Simulation summary

underdense amorphous InGaZnO4 of density 4.75 g/cm³, O atom (bonded to 1 In, 1 Ga and 1 Zn; 2.63 Å from the defect) at interstitial H (charge -1; as H on metal; nearest metals In at 1.9 Å, In at 2.1 Å, In at 2.8 Å, In at 2.8 Å and Zn at 2.9 Å) / r2SCAN meta-GGA (remark: such values missed their lab check; a learned potential made the glass; the structure isn't a minimum in HSE06; usually not the lowest form at this charge) / ¹⁷O quadrupolar coupling constant C_Q 3.85 MHz / EFG asymmetry parameter η 0.55